Calculated properties

An ordered monolayer of the thiol C12H26S (R-SH → RS* + ½ H2, R = dodecyl) on bare WC(0001), ending in W was studied in BEEF-vdW on rev-vdW-DF2 geometries (remark: not checked against measurements; a small difference, which magnifies errors), where its energy change per molecule added on taking the packing density from 3.90 to 4.55 per nm² (negative if energy is released) equals -1.9 eV and its energy change per molecule added on taking the packing density from 4.55 to 5.47 per nm² (negative if energy is released) equals -0.1 eV. Within transition-state theory on RPBE//r2SCAN+rVV10, the reaction O-H* + O-SnCl3* → (O)2SnCl2* + HCl (later ligand exchange; following O-H* + SnCl4 → O-SnCl3* + HCl; the grafted Sn is bonded to one O and one OH of the surface) on hydroxylated rutile SnO2(110), with 4.7 terminal OH and 4.7 bridging OH per nm² (1.29 nm² cell) (remark: r2SCAN+rVV10 missed its lab check on barriers; sensitive to the slab's thickness) is found to have a log₁₀ of the first-order rate constant for barrier crossing at 100 °C, in s⁻¹ of 1.5, a log₁₀ of the first-order rate constant for barrier crossing at 200 °C, in s⁻¹ of 3.8, a log₁₀ of the first-order rate constant for barrier crossing at 300 °C, in s⁻¹ of 5.3 and a log₁₀ of the first-order rate constant for barrier crossing at 400 °C, in s⁻¹ of 6.4. the aqueous equilibrium [Zr(OH)4(H2O)2] + C4H4O4 ⇌ [Zr(C4H2O4)(OH)2(H2O)2] + 2 H2O (ligand, in any protonation state: maleate) was studied in PBE0-D3(BJ)/SMD//B3LYP-D4 with 12 explicit outer waters (remark: not checked against measurements, and ωB97M-V/SMD's mean absolute error on binding constants is 2.5 log units), where its log_10 K (25 °C) equals 8.4. Within harmonic transition-state theory on RPBE//rev-vdW-DF2, the reaction Ni(dmap)2* → Ni(dmap)* + dmap* on Al-terminated NiAl(100) (dmap: 1-dimethylamino-2-propoxide) is found to have a log10 k_b (s⁻¹ per site, unit coverages) at 300 °C of 3.2 and a log₁₀ of the surface reaction probability per collision from the gas phase at 300 °C of 0.0. Within r2SCAN, heavily doped GaSb (F-43m) with 1.56% substitution of Ga by Mg ([Mg] = 2.7×10²⁰ cm⁻³) (periodic neutral dopants, pristine r2SCAN+rVV10 cell) (remark: the same calculation in HSE06 missed its lab check) is found to have a SOC-induced change in optical effective mass (undoped host, rigid bands, same hole concentration) of 24 %. Within PBEsol on r2SCAN geometries, B on Ti's site in amorphous Ti47N33O20 (mean over sites) (remark: not checked against measurements; a learned potential made the glass) is found to have a formation energy of the substitutional atom, bulk B and Ti references of 3.08 eV. an antiparallel bilayer of CdCl2 on SnSe2 with its upper layer shifted 1/6 of the cell's long diagonal from AbC CbA stacking (in-plane positions lettered from the bottom up, anions as capitals, layers strained to match, AbC AcB corresponds to 1/3) was studied in r2SCAN+rVV10 (remark: not checked against measurements), where its E_tot − E_tot(AbC AcB stacking) equals 40.61 meV per unit cell, its spacing of the atomic planes bounding the van der Waals gap equals 3.516 Å and its electrostatic potential step Δφ across the slab (vacuum above minus below) equals 43.6 mV. An Ir-on-Sc substitution (Ir_Sc) in C-type Sc2O3 (substitutional site 8a, coordination number 6 with O ligands, mean bond length at the site 2.12 Å) was studied in DD-RSH-CAM (remark: spin-orbit coupling matters here, and is left out; less sure for a partly filled d or f shell; the host's gap may be too wide), where its triple donor level (+3/+2) above E_v equals 1.24 eV, its triple donor level (+3/+2) below E_c equals 6.04 eV, its double donor level (+2/+1) above E_v equals 2.15 eV, its double donor level (+2/+1) below E_c equals 5.13 eV, its donor level (+1/0) above E_v equals 3.10 eV and its donor level (+1/0) below E_c equals 4.18 eV.